First-principles data

N-substituted γ-InSe (R3m, 2% N on the Se site, 3.4×10²⁰ cm⁻³), bulk layered crystal, periodic array of neutral dopants, site beside 3 In (in its layer's lower half, along z), at the undoped r2SCAN+rVV10 lattice, site symmetry 3m, no spin-orbit coupling / r2SCAN on r2SCAN+rVV10 geometries (remark: not checked against measurements; another form is close in energy, and other methods may prefer it; its carriers are neither clearly free nor bound; the valence band edge is ill-defined) / computed mean energy of the minority-spin impurity band in the gap (above the valence band edge) 0.14 eV / computed bottom of the minority-spin impurity band in the gap (above the valence band edge) 0.08 eV / computed top of the minority-spin impurity band in the gap (above the valence band edge) 0.23 eV / filling of the minority-spin impurity band in the gap 1 % / share on N of the minority-spin impurity band in the gap 35 % / share on N's neighbors of the minority-spin impurity band in the gap 9 %